First-principles data

## CaBi2Te4 [R-3m, no. 166], temperature: 600, bands: hse06
Boltzmann transport at a constant relaxation time (r2SCAN's bands fitted to HSE06's, with spin-orbit coupling) results
undoped Seebeck coefficient at 600 K: -71 μV/K